crystal, symmetry, functional, result, measured
trilithium phosphide, Pm-3n, r2SCAN+rVV10, density 1.61 g cm⁻³; E_compound − E_competing phases 74 meV/atom; atomization energy per atom 2.82 eV per atom, "Li3P (Na3As type, P63/mmc): density = 1.43 g/cm³ (298 K)"
LiFeP, P4/nmm, r²SCAN, density 3.71 g cm⁻³; E_compound − E_competing phases -38 meV/atom; atomization energy per atom 3.81 eV per atom; density of states at the Fermi level 0.11 per eV per atom, -
Ba3Mg2Cd3, P63/mcm, r²SCAN, density 4.75 g cm⁻³; E_compound − E_competing phases 83 meV/atom; atomization energy per atom 1.78 eV per atom; density of states at the Fermi level 0.83 per eV per atom, -
Be4PoTe3, P-43m, r2SCAN+rVV10, density 5.64 g cm⁻³; E_compound − E_competing phases 3 meV/atom; atomization energy per atom 3.55 eV per atom, -